Within r2SCAN, triclinic LiNi(PO₄)F (P-1, triclinic) is found to have a maximum local magnetic moment of 0.95 Bohr magnetons, a magnetization of 0.00 T and a ferromagnetic stabilization energy relative to the lowest competing magnetic order of -34 meV per magnetic atom. Within r2SCAN, trigonal Co₂Ni₂Be₃Si₃ (cobalt nickel beryllium silicide) (P-3m1, trigonal) is found to have an average volume per atom of 10.8 Å³ per atom. Rb3CuF5 (I4/mcm) was studied in r2SCAN (remark: the magnetic order is undecided), where its maximum local magnetic moment equals 0.74 Bohr magnetons, its magnetization equals 0.07 T and its ferromagnetic stabilization energy relative to the lowest competing magnetic order equals 0.0 meV per magnetic atom. tetragonal KCaP (potassium calcium phosphide) (P4/nmm, tetragonal) was studied in PBE, where its calculated bandgap energy equals 1.64 eV. B1 CdS was studied in r²SCAN+rVV10, where its G equals 40 GPa and its Young's modulus E equals 105 GPa. When CdS (P63mc) is measured, the Young's modulus is 45 GPa. When CdS (hexagonal, P63mc) is measured, the shear modulus is 15 GPa (293 K, polycrystal average from single-crystal data). Within r²SCAN+rVV10, cubic Li₂InSb (lithium indium antimonide) (Fm-3m, cubic) is found to have an average volume per atom of 20.7 Å³ per atom. Within r²SCAN+rVV10, monoclinic CsInTe₃ (cesium indium telluride) (P2₁/c, monoclinic) (remark: the crystal is unstable) is found to have an energy release (−ΔE) on reactive uptake of O₂ of 4.85 eV per molecule. triclinic Zr₈Mo₄O₁₅(O₂)(PO₄)₈ (P1, triclinic) was studied in r²SCAN+U, where its net spin moment equals 0.00 μB/atom. trigonal NaGdF₄ (sodium gadolinium fluoride) (P3, trigonal) was studied in PBE, where its net spin moment equals 0.39 μB/atom. Within r2SCAN, orthorhombic Na₃V₄O₈ (sodium vanadium oxide) (Pmm2, orthorhombic) is found to have an average volume per atom of 10.9 Å³ per atom. rhombohedral LiLuMgSe₃ (lithium lutetium magnesium selenide) (R3m, rhombohedral) was studied in r²SCAN+rVV10, where its D_calc equals 4.96 g/cc and its cohesion energy equals 4.40 eV per atom. CsRbSn2I6 (P63/mmc) was studied in r²SCAN+rVV10, where its D_calc equals 4.40 g/cc, its energy relative to competing phases equals 52 meV per atom and its cohesion energy equals 2.72 eV per atom.